Simulation summary

## Y2ReO5 in I4/m
r2SCAN results
calculated minimum vertical gap between the valence and conduction bands: 1.36 eV
calculated energy gap including spin-orbit interaction: 1.18 eV

## Ca2RhO4 in Pbam
r2SCAN results
ΔH_f: -2.3 eV/atom

## CsNdS2 in P63/mmc
r2SCAN+rVV10 shifted to the HSE06 gap results
remark: 4f levels left out
direct absorption onset at α = 1 μm⁻¹: 3.50 eV
calculated absorption onset relative to the band gap: 0.43 eV
direct absorption onset at α = 10 μm⁻¹: 3.70 eV
direct absorption coefficient at 589 nm: 0.00 per μm
η_max of an ideal 0.5 μm thick solar cell (direct transitions only): 1.1 %

## Cr4SiSe8 in F-43m
r2SCAN results
Bader volume averaged over Cr sites: 10.8 Å3
Bader volume averaged over Si sites: 10.6 Å3
Bader volume averaged over Se sites: 28.6 Å3